DFT results

Ge(100)-(2×1) bearing one H and one SH per dimer, with the SH groups lined up along one side of the row, etch step (*Ge)2(*GeH)Ge(SH) + HF(g) + H2O(g) → (*Ge)2(*GeH)GeF + H2O(g) + H2S(g) (HF replacing SH, with H2O as the proton's relay), initial-state site: d(Ge–S) = 2.26 Å, d(Ge–Ge) = 2.45, 2.46, 2.50 Å, cell area 1.28 nm² by HSE06-D3(BJ)//r²SCAN+rVV10 (remark: not checked against measurements) → co-adsorption energy of both molecules before reaction (negative if bound) -1.05 eV, reaction energy (from the separated reactants to the separated products) 0.41 eV, reaction energy (from the separated reactants to the separated products, at the best site found) 0.34 eV, reaction energy (from the separated reactants to the adsorbed products, before desorption) 0.02 eV, desorption energy of both gaseous products 0.39 eV
a-SiO2 slab carrying 1.4 free OH per nm² of surface, etch step (*O)SiF3 + HF(g) + H2O(g) → *OH + H2O(g) + SiF4(g) (HF breaking the last Si-O back bond, with H2O as the proton's relay; once the site has reacted with 2 HF), Si site with initial Si-F bond lengths of 1.56, 1.57 and 1.58 Å and Si-O of 1.59 Å, cleavage of the 1.59 Å bond, 1.45 nm² surface cell by HSE06-D3(BJ)//r²SCAN+rVV10 (remark: not checked against measurements; one patch of a glass that a learned potential made; one site of one small amorphous model; the surface is metastable, as it has a lower form) → co-adsorption energy of both molecules before reaction (negative if bound) -1.22 eV, reaction energy (from the separated reactants to the separated products) 0.06 eV, reaction energy (from the separated reactants to the adsorbed products, before desorption) -1.07 eV, desorption energy of both gaseous products 1.13 eV
β-phase Si3N4(0001) with mixed surface termination, 6.0 NH2 plus 6.0 NH per nm², etch step (*N)2SiF2 + HF(g) + H2O(g) → (*N)SiF3 + *NH + H2O(g) (HF breaking the Si-N back bond, with H2O as the proton's relay; once the site has reacted with 1 HF; the site also has a dative bond to *NH2), cell area 1.50 nm² by rev-vdW-DF2//r²SCAN+rVV10 (remark: not checked against measurements; a proton is already shared or passed in the adsorbed state) → co-adsorption energy of both molecules before reaction (negative if bound) -1.34 eV
hydroxylated tetragonal SrTiO3(001), SrO-ended, with 3.3 OH that bridge two Sr and 3.3 lattice OH per nm², etch step *Ti + *OH + HF(g) + NH3(g) → *Ti-F + H2O(g) + NH3(g) (HF turning OH into H2O, with NH3 as the proton's relay, with its F going to Ti), 1.21 nm² cell by r²SCAN+rVV10 (remark: not checked against measurements; the surface is metastable, as it has a lower form) → co-adsorption energy of both molecules before reaction (negative if bound) -1.58 eV, reaction energy (from the separated reactants to the separated products) 0.16 eV, reaction energy (from the separated reactants to the separated products, at the best site found) -0.31 eV, reaction energy (from the separated reactants to the adsorbed products, before desorption) -1.31 eV